{"formula": "GeSi5VW2", "sg": "I4mm", "xc": "r2SCAN meta-GGA", "density of states within about 0.2 eV of the Fermi level [states/eV per atom]": 0.251}